DFT results

With r²SCAN+rVV10, we obtain for a free-standing (0001) film of 6 cation layers cut from wurtzite (P63mc) ZnO (2×2 cell, with 3 × (NH2⁻ added on the positive face and H⁺ added on the negative face) per 36 Å² cell) (remark: not checked against measurements; the relaxation didn't fully converge; unsure, as the film's gap is nearly or fully closed in r2SCAN+rVV10; sensitive to the arrangement of H) a vacuum level difference between the polar faces (positive minus negative) of 2.47 eV.
Calculations on the formation of Mo(PF3)4* and NH2* from Mo(NH2)(PF3)4* on the Mo/N-terminated (001) facet of β-phase Mo2N with rev-vdW-DF2 (remark: this method missed its lab check; only an estimate, as no saddle converged) yield an activation energy from the adsorbed reactant of 1.00 eV.
With optB88-vdW//rev-vdW-DF2, we obtain for Al(CH3CH(CH2)CH3)3 adsorbed on Al/Sc-terminated Al3Sc(111) precovered with 10.3 Sc per nm² (2.03 nm² of surface per periodic cell) (remark: the same calculation in rev-vdW-DF2 missed its lab check on clean surfaces; the surface itself rearranges) a binding energy to the surface (negative if bound) of -3.28 eV and a change in E_ads with respect to the pristine surface (positive = less strongly bound) of -1.60 eV.
Calculations on the aqueous cleavage of the Si-O bond of Si(OSiH3)F2-OSiH3 (a cluster model of SiO2) by H3PO4 (6 further explicit waters, etchant at 1 mol/L, associative path) with ωB97M-V/SMD//B3LYP-D4 (remark: this method missed its lab check) yield a ΔG(separated reactants → reactant complex) at 25 °C of 25.2 kJ/mol, a Gibbs free energy of the first transition state (Si-O bond formation and 2 H transfers) relative to the separated reactants at 25 °C of 48.3 kJ/mol, a Gibbs free energy of the first intermediate (adduct) relative to the separated reactants at 25 °C of 33.4 kJ/mol, a free energy at 25 °C of the second activated complex (3 hydrogen transfers) relative to the sum of the individual reactant free energies of 66.3 kJ/mol, a second-intermediate free energy referenced to the free reactants (adduct, 25 °C) of 60.7 kJ/mol and a TS3 free energy vs. free reactants (Si-O bond rupture, 25 °C) of 66.9 kJ/mol.
Calculations on a C atom (bonded to H and 2 C, and to Mo of the surface; C-C 1.48 to 1.50 Å, C-surface Mo 2.15 Å) of intact adsorbed Mo(C6H6)2 on bare Mo(110) (coverage 0.89 per nm²) with PBEsol ΔSCF on r²SCAN+rVV10 geometries (remark: its lab check passed, but had no case like this; partly dissociated, with a bond stretched by over 18%) yield an EB(C 1s) (EF = 0, calibrated to one experimental line) of 283.70 eV.
Calculations on the reaction HCl(g) → Cl* + H* (dissociative adsorption) at the two atoms of one dimer (bare As and bare As) on clean InAs(001)-(2×4)β2 (one of the top dimers, in-plane cell area 2.96 nm²) with rev-vdW-DF2//r²SCAN+rVV10 (remark: r2SCAN+rVV10 missed its lab check on barriers) yield a barrier height referenced to the adsorbed state of 0.85 eV, a TS energy vs. separated reactants of 0.59 eV and a reverse barrier of 0.26 eV.
Calculations on the reaction Si-O + CH3OH → Si-OCH3 + H-O of one molecule with one Si-O bond in organosilicate glass (SiCOH) with 25% of the bridging O atoms replaced by CH2 (Si32C16O48H32 supercell) (scission of a representative 1.62 Å bond, with 4 O around the attacked silicon and 2 Si subtending 128° at the leaving oxygen) with PBE0-D3(BJ) on r²SCAN+rVV10 geometries (remark: not checked against measurements; the glass is a bond-switching model) yield a pre-reaction complex (PRC) formation energy from the free gas molecule and the empty glass host of -0.50 eV.
Calculations on substitutional C on the N site neighboring substitutional C on the N site (C_N–C_N) in c-BN (charge -1, spin 1/2, about C2v symmetry, nucleus: N with 4 B at 1.56 to 1.59 Å, 2.58 Å from the atom with the most spin, mean of 2 alike) with DD-PBE0 on HSE06 geometries yield an isotropic ¹⁴N hfcc of 7.02 MHz, a nitrogen-14 anisotropic hyperfine parameter (A∥ − a)/2 of 2.15 MHz, a CQ(¹⁴N) of 0.19 MHz and a N↑ − N↓ in the atom's Voronoi cell of 0.034 electrons.
With HSE06 on r²SCAN geometries, we obtain for a Zn atom (bonded to 4 O at 1.93 to 2.09 Å) in amorphous gallium zinc oxide with an atomic Ga:Zn ratio of 1:5 (quenched structure 4, no defects) (remark: such values missed their lab check; a learned potential made the glass) a ⁶⁷Zn quadrupole coupling constant (C_Q) of 27.5 MHz.
With PBE0-D3(BJ) on r²SCAN+rVV10 geometries, we obtain for the reaction Te-O + H2O → Te-OH + H-O of one molecule with one Te-O bond in TeO2 (amorphous) (scission of a representative 1.86 Å bond, with 4 O around the attacked tellurium and 2 Te subtending 156° at the leaving oxygen) (remark: the same calculation in r2SCAN+rVV10 missed its lab check on reaction energies; a learned potential made the glass) an energy of reaction from the separated gas molecule and glass, negative when energetically favored of 0.22 eV.
Calculations on the gas-phase ligand exchange Ti(N(CH3)2)4 + AlI3 → Ti(N(CH3)2)3I + Al(N(CH3)2)I2 with ωB97X-D3(BJ) yield an interatomic distance R(Ti-I) of the newly created bond in the first product of 2.63 Å, a Mayer bond order of the new Ti-I bond in the first product of 0.97, a net atomic charge of Ti in the first product by Hirshfeld partitioning of 0.41 e, an Al-N distance (new bond, second product) of 1.76 Å, a Mayer bond order (MBO) of the newly formed Al–N bond in the second product of 1.26 and a charge on the aluminum centre in the second product by Hirshfeld partitioning of 0.43 e.
With ωB97M-V/C-PCM//B3LYP-D4, we obtain for the H3O⁺-promoted hydrolysis of the Si–N bond of the Si3N4 model cluster SiF3-NHSi(OH)3 in water (3 additional explicit waters, etchant concentration 1 mol/L, associative mechanism, alternative to the lowest-energy path located) (remark: this method missed its lab check; ωB97M-V's Si-N barriers are far below those from measured etch rates) a Gibbs free energy barrier at 25 °C (largest rise from the reactants or any preceding minimum) of 68.6 kJ/mol.